Within LDA, a (11-20) film of CdInSbSe (about 9 Å thick (on the ordered crystal's own axes)) is found to have a calculated Eg of 1.04 eV.
Within mBEEF, Na substituting for Ge (site 1 of 3) in CaGe2O5 (P-1) (1 in 8) (remark: doubtful: it includes the strain energy of another functional's geometry) is found to have a substitutional energy of 5.93 eV.
The point defect Al_Co (site 6 of 6) in Cu7AgCo6 (Amm2) (8.33% Al) was studied in PBEsol, where its density of states within about 0.4 eV of the Fermi energy equals 0.825 states/eV per atom, its electron spin polarization in an energy window around EF equals -52.41 %, its total magnetic moment per cell equals 16.08 Bohr magnetons and its maximum site-projected spin moment equals 1.567 Bohr magnetons.
La5ZnPb3 (P63/mcm) was studied in r2SCAN, where its C33 equals 57.58 GPa, its C44 equals 21.96 GPa, its Poisson's ratio (Voigt–Reuss–Hill average) equals 0.312, its polycrystalline longitudinal sound velocity equals 3.119 km/s, its isotropic aggregate VS equals 1.629 km/s and its elastic Debye temperature θD equals 170.2 K.